Task: estimate the PBEsol result for the nickel germanide Ni₂Ge₃ (P-3m1, #164).
Answer: density ρ 7.761 g/cm3, average distance from each atom to its closest neighbor 2.452 Å, lattice parameter a 4.081 Å, lattice parameter c 4.975 Å and mean distance between the Ge site and its first-shell neighbors 2.658 Å

Task: estimate the LDA result for the vanadium tin selenide VSnSe₄ (P2/m, #10) (lattice fixed to that of VSnS₄).
Answer: density of states within about 0.2 eV of the Fermi energy 0.541 states/eV per atom, DOS spin polarization near EF 9.71 % and maximum atom-resolved spin moment 0.212 μB

Q: What does CHGNet 0.3.0 (machine-learned potential) give for the Ir-Co-Al compound IrCoAl₂ (P4/mmm, #123) (+1.6% uniaxial deformation along [100])?
A: The strain-induced change in total energy is 1.057 meV per atom and the uniaxial stress (+ tensile, − compressive) is 1.719 GPa.

Q: What does rSCAN give for lanthanum monoxide (Fm-3m, #225) (lattice fixed to that of NdO)?
A: The density of states within about 0.2 eV of the Fermi energy is 0.453 states/eV per atom and the average band velocity magnitude at EF is 7.632 10⁵ m/s.

Q: What does PBE+D4 give for anti-Ruddlesden-Popper Ca₄Sb₂O (under biaxial strain of -1% in the (001) plane)?
A: The strain-induced change in total energy is 1.827 meV per atom and the average in-plane stress (tensile positive) is -1.215 GPa.

Q: What does PBE give for ordered Sn₀.₂₅Si₁.₂₅Ge₀.₅C (P3m1, #156)?
A: The density of states within about 0.4 eV of the Fermi energy is 0.167 states/eV per atom.

Task: estimate the PET-OMAD-S (machine-learned potential) result for Si2CSn (Pmm2) (at 9 GPa).
Answer: mean atomic volume 16.1 Å^3/atom

Q: What does PET-MAD-S 1.6 (machine-learned potential) give for the cesium lead tin chloride Cs₂PbSnCl₆ (P4/mmm, #123)?
A: The formation enthalpy is -1.72 eV/atom.